When Cs2RbAsF6 in Fm-3m (+2.4% biaxial strain in the (110) plane, other dimensions held) is calculated with r²SCAN, the computed minimum direct energy gap is 4.927 eV.

When GeLu₄O₁₄Si₃ in R3̄m, rhombohedral is calculated with B1WC, the computed minimum direct energy gap is 6.566 eV and the median ħω of optical transitions is 12.49 eV.

We ran WC on strontium lead telluride (SrPb₂Te₃) in P3̄m1, trigonal (in the SrCa₂Te₃ lattice) and found that its computed minimum direct energy gap is 1.015 eV.

When C₁₂H₁₂S₄ in P2₁/c, monoclinic (P = 1 GPa) is calculated with DD-RSH-CAM, the computed minimum direct energy gap is 3.150 eV.

When sodium calcium lutetium fluoride (NaCaLuF₆) in P3, trigonal is calculated with LDA, the computed minimum direct energy gap is 7.227 eV.

When Al₄In₂PSb₅ in Cm, monoclinic is calculated with PBEsol, the computed minimum direct energy gap is 0.331 eV.

We ran HSE06+D3(BJ) on O₈Se₃Te in Pm, monoclinic (+1% uniaxial deformation along [010]) and found that its computed minimum direct energy gap is 4.820 eV and its median ħω of optical transitions is 8.113 eV.

When chalcopyrite ZnSnAs2 in I-42d (+2.4% uniaxial strain along [110]) is calculated with MVS, the computed minimum direct energy gap is 1.348 eV. In experiments on unstrained ZnSnAs2 (I-42d), the band gap is 0.7 eV.

We ran QSGW on GaInPSb in P3m1, trigonal and found that its computed minimum direct energy gap is 0.817 eV.

When C₁₈H₁₂N₄ in P1̄, triclinic (P = 0.5 GPa) is calculated with rVV10, the computed minimum direct energy gap is 1.370 eV.

We ran GW (G₀W₀@r²SCAN) on Cs2InBiBr6 in Fm-3m (+2% biaxial strain in the (001) plane, other dimensions held) and found that its computed minimum direct energy gap is 2.222 eV.

We ran r²SCANh on Pt₂S₄Se₂Sn in P3m1, trigonal ((0001) in-plane biaxial strain of -0.75%) and found that its computed minimum direct energy gap is 1.758 eV.